First-principles data

Formula; Symmetry; Functional; Result; expt.
Ag6Au2Zn; C2/m; DFT-r2SCAN; E_form -0.04 eV/atom; -
Sr2Mg7; R-3m; DFT-r2SCAN; "closest Mg–Mg contact distance 3.08 Å; shortest Sr–Mg distance 3.65 Å"; -
CuAu-ordered In0.5Ga0.5P; -; GW (G0W0@r2SCAN); theoretical E_gap 1.84 eV; In0.5Ga0.5P (phase not stated): band gap = 1.83 eV (p-type)
YBiO3; No. 62; DFT-r2SCAN; "average volume of yttrium atoms by Bader partitioning 12.4 Å³; average volume of bismuth atoms by Bader partitioning 18.8 Å³; average volume of oxygen atoms by Bader partitioning 14.7 Å³"; -
HgZn2In2Cl6; No. 2; r2SCAN+rVV10; "shortest Zn–Cl distance 2.23 Å; shortest In–Cl distance 2.98 Å; shortest Hg–In distance 3.11 Å"; -
1T-NiTe2; P-3m1; r2SCAN+rVV10; "Ni 3d orbital occupancy per atom 8.8; occupied Ni 3d band center relative to the Fermi level -2.59 eV; Te 5s orbital occupancy per atom 1.9; occupied Te 5s band center relative to the Fermi level -11.83 eV; Te 5p orbital occupancy per atom 4.2; occupied Te 5p band center relative to the Fermi level -3.66 eV"; -
Na3Ni2ScO6; No. 12; r2SCAN+U; "energy above hull (E_hull) 39 meV atom⁻¹; D_calc 4.33 g/cm^3"; -
Ba2YbWO6; P-1; r2SCAN+U; degree of spin polarisation at the Fermi energy -100 %; -
Mg2Ag3In; No. 65; DFT-r2SCAN; cell volume per atom 18.5 A^3/atom; -
K4ScPu3Te8; No. 166; r2SCAN+rVV10; "absolute local spin moment on Pu including SOC 4.79 Bohr magnetons; total spin mag. moment incl. SO coupling 14.59 μB per formula unit"; -
C5H7Cl3N2O; No. 14; r2SCAN+rVV10 shifted to the HSE06 gap; "principal refractive index at 589 nm (axis inclined 34° to c) 1.55; RI at 589 nm (along b) 1.94; 589 nm refractive index along an indicatrix axis inclined at 29° to a 1.97"; -
Ga2(SeO4)3; No. 148; r2SCAN shifted to the HSE06 gap; "zero-frequency electronic refractive index 1.74; ε∞ 3.01; 589 nm refractive index 1.76; birefringence in the long-wavelength limit 0.003; optical anisotropy Δn (589 nm) 0.003; Abbe coefficient 45"; -